Computed values

Compound & Symmetry & System & Functional & Remark & Result \\
\hline
CHCHO* + O* -> CCHO* + OH* on Mo (321) & - & - & RPBE//rev-vdW-DF2 & not checked against measurements & ΔE of reaction with adsorbates at infinite separation 0.12 eV \\
non-crystalline InGaZnO4 formed by cooling at 3 kelvin per picosecond & - & Ga atom (bonded to 4 O; 3.77 Å from the defect) at an O vacancy (charge 0; the missing O was bonded to 1 In, 1 Ga and 2 Zn; nearest metals In at 1.5 Å, Ga at 1.8 Å, Zn at 2.2 Å, Zn at 2.7 Å and Ga at 3.5 Å) & LAK on r2SCAN geometries & such values missed their lab check; a learned potential made the glass; includes a lasting rearrangement of the glass & quadrupole interaction constant C_Q of the ⁷¹Ga nucleus 15.9 MHz \\
gaseous GeH2Me & - & name: dihydrido(methyl)germanium & ωB97X-D3(BJ) & - & charge on the Ge atom from Hirshfeld population analysis (HPA) 0.20 e; Hirshfeld charge on each terminal H atom bonded to the central Ge -0.06 e; Hirshfeld (stockholder) charge of the coordinated methyl group -0.08 e; net Hirshfeld spin population at the Ge site 0.80; Hirshfeld Nα − Nβ for each terminal H on the central Ge 0.05; methyl Hirshfeld spin population 0.09 \\
α-quartz SiO2 & P3221 & O_i-O_i complex, charge +1, spin 1/2, about C2 symmetry, nucleus: O with 2 Si at 1.62 to 1.63 Å, 2.57 Å from the atom with the most spin, mean of 2 alike & PBEsol on HSE06 geometries & - & ¹⁷O isotropic hyperfine coupling constant -8.43 MHz; oxygen-17 anisotropic hyperfine constant b, defined by A∥ = a + 2b -3.30 MHz; ¹⁷O NQCC -5.30 MHz; Voronoi spin population of the atom 0.019 electrons \\
Al_In defect near the interface between amorphous HfO2 and the amorphous In2O3 beneath it & - & 3.0 Å into the amorphous In2O3 from interface 1 & TASK & one site in one model; a metastable level in HSE06; the glass itself may hold the carrier; the same calculation in HSE06 missed its lab check & ε(+2/+1) − E_VBM, a-In2O3 1.14 eV; ε(+1/0) − E_VBM, a-In2O3 0.40 eV \\
the gas-phase dissociation COBr⁺ → CBr + O⁺ & - & - & ωB97M-V//ωB97X-D3(BJ) & not checked against measurements; unsure, as CCSD(T) disagrees & reaction energy for dissociation at 0 K 13.12 eV \\
Cu2O(100) model of the Cu native oxide, with 5.6 bridging OH sites per nm² & - & reaction Ru(PhEt)(Et-chd) → C16H21Ru* + H* (by C-H scission; Ru(PhEt)(Et-chd) = (1-ethyl-1,4-cyclohexadiene)(ethylbenzene)ruthenium), 1.43 nm² cell, gas at 10 Pa & transition-state theory on HSE06-D3(BJ)//r2SCAN+rVV10 & r2SCAN+rVV10 missed its lab check on sticking probabilities; a by-product's leaving isn't counted; a lower path may exist; crowded by its periodic images; the product can fall back, so it assumes a further step that takes 1 s; with estimated vibrations & log10 of the net rate per site in s⁻¹ at 150 °C, ignoring competing reactions -19.3; log10 of the net rate per site in s⁻¹ at 250 °C, ignoring competing reactions -18.3; log10 of the net rate per site in s⁻¹ at 350 °C, ignoring competing reactions -17.9; log10 of the net rate per site in s⁻¹ at 450 °C, ignoring competing reactions -17.6 \\
Pca2_1 HfO2 (111) slab in vacuum (8 cation layers) & - & polar axis c, with 4 × (O replaced by 2 F) on each face per 45 Å² cell & r2SCAN+rVV10 & not checked against measurements & average bond length d_avg of O coordinated to 3 metal atoms at the surface with negative polarization charge 2.06 angstrom; average Bader charge of O bonded to 3 cations at the negative polar face -1.28 e \\
diamond cubic Si & Fd-3m & Co on Si's site, charge 0, spin 1/2, about C3v symmetry, nucleus: Si with 4 Si at 2.35 to 2.38 Å, 3.81 Å from the atom with the most spin, mean of 6 alike & PBEsol on HSE06 geometries & not fully relaxed; another electronic state than HSE06's; may be spin-contaminated; the isotropic part lacks core polarization & Fermi-contact hyperfine coupling a for silicon-29 1.46 MHz; axial component b of the ²⁹Si hyperfine tensor (A∥ = a + 2b) 0.24 MHz \\
H12Si108 model of a-Si:H with 10% H & - & reaction Si-H + H2 → Si-H + H2 of one molecule with one Si-H bond, at one 1.49 Å bond picked as typical, with the attacked Si bonded to 1 H and 3 Si, and the leaving H to 1 Si & rev-vdW-DF2 on r2SCAN+rVV10 geometries & the same calculation in r2SCAN+rVV10 missed its lab check on reaction energies; a learned potential made the glass; some cells of the glass have a lower form; an exchange, so it measures only a rearrangement of the glass & ΔEr (free gas + empty glass → reacted glass + free gaseous byproduct, < 0 if favorable) 0.00 eV \\
proton bound to O at the 180° domain wall on (100) in tetragonal PbTiO3 & - & with a and b clamped to SrTiO3, charge +1, defect at (0.5, 0, 0.5) of the non-polar parent's cell, one defect per 65 Å² of wall, wall moving held flat & r2SCAN on r2SCAN+rVV10 geometries & not checked against measurements; uncorrected for its images' field, which can attract the wall & energy barrier for the domain wall to step through the defect in the easier direction 0.452 eV; ΔE‡ of the domain-wall step through the defect, harder direction 0.452 eV; ΔE_barrier for the DW to pass the defect, overall, easier direction 0.571 eV; overall activation energy for the domain wall to cross the defect, harder direction 0.572 eV \\
hydroxylated α-Al2O3(0001) surface (15.3 bridging OH nm⁻²) & - & reaction O-H* + O-SiHCl2* → (O)2SiHCl* + HCl (later ligand exchange; following O-H* + SiHCl3 → O-SiHCl2* + HCl; the grafted Si is bonded to one O of the surface), 1.37 nm² cell & HSE06-D3(BJ)//r2SCAN+rVV10 & r2SCAN+rVV10 missed its lab check on barriers & energy barrier 0.42 eV; barrier for the back reaction of the adsorbed products 0.15 eV; overall reaction barrier, maximum energy rise from any state to a subsequent state, including product desorption 0.61 eV \\